YCuPb, (10-10)-cut slab, ~8 Å thick, outermost Cu replaced by Au / DFT-PBEsol / electron work function: 4.70 eV
BaNiSi (101) [P4/nmm], t_film = 11.1 Å / DFT-PBEsol / electron work function: 3.22 eV
TiMoAl4 (001) [Imma], t_film = 12.1 Å / DFT-PBEsol / electron work function: 4.30 eV
TaNbCrRu, (110) film, about 11 Å thick, with Ti for the outermost Cr / DFT-PBEsol / electron work function: 4.52 eV
CuAu5Sn4, (110)-cut slab, ~12 Å thick, outermost Sn replaced by In / DFT-r2SCAN / electron work function: 4.39 eV
ScHfAg (010) [Pnma], t_film = 9.5 Å / DFT-HSE06 / electron work function: 3.40 eV
Pt5P2 (001) [C2/c], t_film = 11.0 Å / r2SCAN+SOC / electron work function: 4.86 eV
Ca3Pd2Ag (110) [P4/mmm], t_film = 5.0 Å / BEEF-vdW / electron work function: 2.79 eV